First-principles data

compound & method & remark & activation barrier from the separately adsorbed reactants [eV] \\
\hline
conversion of adsorbed CH$_3$C(CH$_3$)N and adsorbed oxygen into adsorbed CH$_3$C(CH$_2$)N and adsorbed OH on Mo(111) & r2SCAN+rVV10//rev-vdW-DF2 & the same calculation in rev-vdW-DF2 missed its lab check & 0.82 \\
O* + H$_2$* → H* + OH* on Ru(0001) & rev-vdW-DF2 & this method missed its lab check & 1.13 \\